[r²SCAN+D4] cubic Be₄Se₃O (P4̄3m): electron effective mass = 0.39 electron masses
[DFT-LDA] LiCuAl2SeTe3 (P1): electron effective mass = 0.15 electron masses
[DFT-LDA] MgCd3S2Se2 (R3m): electron effective mass = 0.09 electron masses
[r²SCAN+D3(BJ)-ATM] monoclinic Be₂Zn₂Se₃S (Cm) (remark: doubtful): electron effective mass = 0.49 electron masses